Calculated properties

LAK on r2SCAN geometries gives an O atom (bonded to 2 In and 1 Ga; 3.02 Å from the defect) at interstitial H (charge +1; as a hydroxyl; nearest metals Ga at 2.6 Å, Zn at 2.7 Å, In at 2.7 Å, In at 3.0 Å and In at 3.0 Å) in amorphous InGaZnO4 (cooled at 270 K/ps) (remark: such values missed their lab check; a learned potential made the glass; includes a lasting rearrangement of the glass) a C_Q(¹⁷O) of 5.53 MHz.